Calculated properties

Formula	Space group	System	Theory	Remark	Result
Zn3S2Se	I-4m2, tetragonal	In incorporated on the Zn sublattice (In_Zn) (next to 4 S), sublattice concentration 1/15	r2SCAN+D3(BJ)-ATM	-	cell spin magnetic moment 0.926 μB; maximum site-projected spin moment 0.232 μB
In7P6As	Imm2, orthorhombic	Ge incorporated on the P sublattice (Ge_P) (site 3 of 3), sublattice concentration 1/12	r2SCAN+rVV10	doubtful	calculated largest gap near EF 0.538 eV